Computed values

gaseous RhClBr2 (name: dibromochlororhodium) was studied in binary-encounter-Bethe (BEB) theory on Hartree-Fock orbitals with an ωB97M-V threshold (remark: not checked against measurements; Hartree-Fock's electronic state may differ from DFT's; a ground state's spin is unsure), where its ⟨σ_ion v⟩ for Maxwellian electrons at kT_e = 2 eV equals 3.7e-16 m³/s, its ⟨σ_ion v⟩ for Maxwellian electrons at kT_e = 3 eV equals 3.2e-15 m³/s, its ⟨σ_ion v⟩ for Maxwellian electrons at kT_e = 5 eV equals 2.2e-14 m³/s and its ⟨σ_ion v⟩ for Maxwellian electrons at kT_e = 10 eV equals 1.1e-13 m³/s. gaseous SiF2(OSiH3) (name: difluoro(siloxo)silicon) was studied in binary-encounter-Bethe (BEB) theory on Hartree-Fock orbitals with an ωB97M-V threshold (remark: not checked against measurements), where its ⟨σ_ion v⟩ for Maxwellian electrons at kT_e = 2 eV equals 1.2e-16 m³/s, its ⟨σ_ion v⟩ for Maxwellian electrons at kT_e = 3 eV equals 1.1e-15 m³/s, its ⟨σ_ion v⟩ for Maxwellian electrons at kT_e = 5 eV equals 8.1e-15 m³/s and its ⟨σ_ion v⟩ for Maxwellian electrons at kT_e = 10 eV equals 5e-14 m³/s. Within binary-encounter-Bethe (BEB) theory on Hartree-Fock orbitals with an ωB97M-V threshold, gaseous tBuNHNH2 (name: tert-butylhydrazine) (remark: not checked against measurements) is found to have a ⟨σ_ion v⟩ for Maxwellian electrons at kT_e = 2 eV of 3.2e-16 m³/s, a ⟨σ_ion v⟩ for Maxwellian electrons at kT_e = 3 eV of 2.6e-15 m³/s, a ⟨σ_ion v⟩ for Maxwellian electrons at kT_e = 5 eV of 1.8e-14 m³/s and a ⟨σ_ion v⟩ for Maxwellian electrons at kT_e = 10 eV of 9.9e-14 m³/s. Within binary-encounter-Bethe (BEB) theory on Hartree-Fock orbitals with an ωB97M-V threshold, gaseous BEt (name: ethylboron) (remark: not checked against measurements) is found to have a ⟨σ_ion v⟩ for Maxwellian electrons at kT_e = 2 eV of 3.6e-16 m³/s, a ⟨σ_ion v⟩ for Maxwellian electrons at kT_e = 3 eV of 2.3e-15 m³/s, a ⟨σ_ion v⟩ for Maxwellian electrons at kT_e = 5 eV of 1.2e-14 m³/s and a ⟨σ_ion v⟩ for Maxwellian electrons at kT_e = 10 eV of 5.7e-14 m³/s. gaseous TeI2 (name: tellurium diiodide) was studied in binary-encounter-Bethe (BEB) theory on Hartree-Fock orbitals with an ωB97M-V threshold (remark: not checked against measurements), where its ⟨σ_ion v⟩ for Maxwellian electrons at kT_e = 2 eV equals 1.1e-15 m³/s, its ⟨σ_ion v⟩ for Maxwellian electrons at kT_e = 3 eV equals 7e-15 m³/s, its ⟨σ_ion v⟩ for Maxwellian electrons at kT_e = 5 eV equals 3.6e-14 m³/s and its ⟨σ_ion v⟩ for Maxwellian electrons at kT_e = 10 eV equals 1.5e-13 m³/s. Within binary-encounter-Bethe (BEB) theory on Hartree-Fock orbitals with an ωB97M-V threshold, gaseous Sn(vinyl)2 (name: divinyltin) (remark: not checked against measurements) is found to have a ⟨σ_ion v⟩ for Maxwellian electrons at kT_e = 2 eV of 9.2e-16 m³/s, a ⟨σ_ion v⟩ for Maxwellian electrons at kT_e = 3 eV of 5.6e-15 m³/s, a ⟨σ_ion v⟩ for Maxwellian electrons at kT_e = 5 eV of 2.8e-14 m³/s and a ⟨σ_ion v⟩ for Maxwellian electrons at kT_e = 10 eV of 1.2e-13 m³/s. gaseous WCp2H2 (name: bis(cyclopentadienyl)dihydridotungsten) was studied in binary-encounter-Bethe (BEB) theory on Hartree-Fock orbitals with an ωB97M-V threshold (remark: not checked against measurements; Hartree-Fock's electronic state may differ from DFT's), where its ⟨σ_ion v⟩ for Maxwellian electrons at kT_e = 2 eV equals 2.2e-15 m³/s, its ⟨σ_ion v⟩ for Maxwellian electrons at kT_e = 3 eV equals 1.1e-14 m³/s, its ⟨σ_ion v⟩ for Maxwellian electrons at kT_e = 5 eV equals 5.3e-14 m³/s and its ⟨σ_ion v⟩ for Maxwellian electrons at kT_e = 10 eV equals 2.3e-13 m³/s. Within binary-encounter-Bethe (BEB) theory on Hartree-Fock orbitals with an ωB97M-V threshold, gaseous Y(NH2)3 (name: triamidoyttrium) (remark: not checked against measurements; Hartree-Fock's electronic state may differ from DFT's) is found to have a ⟨σ_ion v⟩ for Maxwellian electrons at kT_e = 2 eV of 5.4e-16 m³/s, a ⟨σ_ion v⟩ for Maxwellian electrons at kT_e = 3 eV of 3.7e-15 m³/s, a ⟨σ_ion v⟩ for Maxwellian electrons at kT_e = 5 eV of 2e-14 m³/s and a ⟨σ_ion v⟩ for Maxwellian electrons at kT_e = 10 eV of 9.4e-14 m³/s. Within binary-encounter-Bethe (BEB) theory on Hartree-Fock orbitals with an ωB97M-V threshold, gaseous Ru(NH2)3 (name: triamidoruthenium) (remark: not checked against measurements; Hartree-Fock's electronic state may differ from DFT's) is found to have a ⟨σ_ion v⟩ for Maxwellian electrons at kT_e = 2 eV of 4.7e-16 m³/s, a ⟨σ_ion v⟩ for Maxwellian electrons at kT_e = 3 eV of 3.3e-15 m³/s, a ⟨σ_ion v⟩ for Maxwellian electrons at kT_e = 5 eV of 1.9e-14 m³/s and a ⟨σ_ion v⟩ for Maxwellian electrons at kT_e = 10 eV of 9.4e-14 m³/s. gaseous BeMe (name: methylberyllium) was studied in binary-encounter-Bethe (BEB) theory on Hartree-Fock orbitals with an ωB97M-V threshold (remark: not checked against measurements), where its ⟨σ_ion v⟩ for Maxwellian electrons at kT_e = 2 eV equals 4.8e-16 m³/s, its ⟨σ_ion v⟩ for Maxwellian electrons at kT_e = 3 eV equals 2.6e-15 m³/s, its ⟨σ_ion v⟩ for Maxwellian electrons at kT_e = 5 eV equals 1.2e-14 m³/s and its ⟨σ_ion v⟩ for Maxwellian electrons at kT_e = 10 eV equals 4.9e-14 m³/s. gaseous GeCl2(OH2) (name: aquadichlorogermanium) was studied in binary-encounter-Bethe (BEB) theory on Hartree-Fock orbitals with an ωB97M-V threshold (remark: not checked against measurements), where its ⟨σ_ion v⟩ for Maxwellian electrons at kT_e = 2 eV equals 2.9e-16 m³/s, its ⟨σ_ion v⟩ for Maxwellian electrons at kT_e = 3 eV equals 2.5e-15 m³/s, its ⟨σ_ion v⟩ for Maxwellian electrons at kT_e = 5 eV equals 1.6e-14 m³/s and its ⟨σ_ion v⟩ for Maxwellian electrons at kT_e = 10 eV equals 8.5e-14 m³/s. gaseous ScCl2(NCO) (name: dichloro(isocyanato)scandium) was studied in binary-encounter-Bethe (BEB) theory on Hartree-Fock orbitals with an ωB97M-V threshold (remark: not checked against measurements; Hartree-Fock's electronic state may differ from DFT's), where its ⟨σ_ion v⟩ for Maxwellian electrons at kT_e = 2 eV equals 1.6e-16 m³/s, its ⟨σ_ion v⟩ for Maxwellian electrons at kT_e = 3 eV equals 1.8e-15 m³/s, its ⟨σ_ion v⟩ for Maxwellian electrons at kT_e = 5 eV equals 1.4e-14 m³/s and its ⟨σ_ion v⟩ for Maxwellian electrons at kT_e = 10 eV equals 8.2e-14 m³/s. Within binary-encounter-Bethe (BEB) theory on Hartree-Fock orbitals with an ωB97M-V threshold, gaseous AlMe2(SiH3) (name: dimethyl(silyl)aluminium) (remark: not checked against measurements) is found to have a ⟨σ_ion v⟩ for Maxwellian electrons at kT_e = 2 eV of 4.4e-16 m³/s, a ⟨σ_ion v⟩ for Maxwellian electrons at kT_e = 3 eV of 3.4e-15 m³/s, a ⟨σ_ion v⟩ for Maxwellian electrons at kT_e = 5 eV of 2.1e-14 m³/s and a ⟨σ_ion v⟩ for Maxwellian electrons at kT_e = 10 eV of 1.1e-13 m³/s. gaseous Zn(CF3) (name: (trifluoromethyl)zinc) was studied in binary-encounter-Bethe (BEB) theory on Hartree-Fock orbitals with an ωB97M-V threshold (remark: not checked against measurements), where its ⟨σ_ion v⟩ for Maxwellian electrons at kT_e = 2 eV equals 2.1e-16 m³/s, its ⟨σ_ion v⟩ for Maxwellian electrons at kT_e = 3 eV equals 1.3e-15 m³/s, its ⟨σ_ion v⟩ for Maxwellian electrons at kT_e = 5 eV equals 7.2e-15 m³/s and its ⟨σ_ion v⟩ for Maxwellian electrons at kT_e = 10 eV equals 3.8e-14 m³/s. gaseous Ir(C2H4)(CO) (name: carbonyl(ethylene)iridium) was studied in binary-encounter-Bethe (BEB) theory on Hartree-Fock orbitals with an ωB97M-V threshold (remark: not checked against measurements; Hartree-Fock's electronic state may differ from DFT's), where its ⟨σ_ion v⟩ for Maxwellian electrons at kT_e = 2 eV equals 6.3e-16 m³/s, its ⟨σ_ion v⟩ for Maxwellian electrons at kT_e = 3 eV equals 4.1e-15 m³/s, its ⟨σ_ion v⟩ for Maxwellian electrons at kT_e = 5 eV equals 2.2e-14 m³/s and its ⟨σ_ion v⟩ for Maxwellian electrons at kT_e = 10 eV equals 1e-13 m³/s. Within binary-encounter-Bethe (BEB) theory on Hartree-Fock orbitals with an ωB97M-V threshold, gaseous IrCl2(OH) (name: dichloro(hydroxo)iridium) (remark: not checked against measurements; Hartree-Fock's electronic state may differ from DFT's; a ground state's spin is unsure) is found to have a ⟨σ_ion v⟩ for Maxwellian electrons at kT_e = 2 eV of 2.7e-16 m³/s, a ⟨σ_ion v⟩ for Maxwellian electrons at kT_e = 3 eV of 2.3e-15 m³/s, a ⟨σ_ion v⟩ for Maxwellian electrons at kT_e = 5 eV of 1.5e-14 m³/s and a ⟨σ_ion v⟩ for Maxwellian electrons at kT_e = 10 eV of 8.4e-14 m³/s.